Computed values

O vacancy near the interface in HfO₂/SiO₂/Si(001), within the amorphous HfO₂ layer, at a distance of 4.5 Å from its first boundary with SiO₂ (interface 2), site with 3 nearest-neighbor Hf
functional: HSE06
remark: one site in one model; a metastable level; the glass itself may hold the carrier; a nearby site is lower; a lower state of another sort isn't counted; not converged with the cell's size; this method missed its lab check
transition level above valence band of Si (+1/0): 1.10 eV
transition level below conduction band of Si (+1/0): 0.03 eV
transition level above valence band of amorphous SiO2 (+1/0): 4.60 eV
transition level below conduction band of amorphous SiO2 (+1/0): 2.87 eV
transition level above valence band of amorphous HfO2 (+1/0): 4.28 eV
transition level below conduction band of amorphous HfO2 (+1/0): 1.27 eV

SiO₂/Si(001) interface (model 2), Si dangling bond (backed by three Si, a centre of the Pb family) near the interface, in the silicon, 1.3 Å away from interface 2
functional: r2SCAN
remark: one site in one model; the same calculation in HSE06 failed its lab check
transition level above valence band of Si (0/-1): 0.49 eV